First-principles data

r²SCAN predicts that carbon solute at the Σ5 (210)[001] coincidence-site-lattice symmetric tilt boundary in bcc tungsten (most stable interstitial site, one solute atom per 0.90 nm²) (remark: this method missed its lab check) has a ΔE_seg from a bulk W interstitial site (negative = attractive) of -2.87 eV.